Simulation summary

DFT-r2SCAN run on ScB2C2 in Pbam, #55 finished: energy of formation = -0.54 eV/atom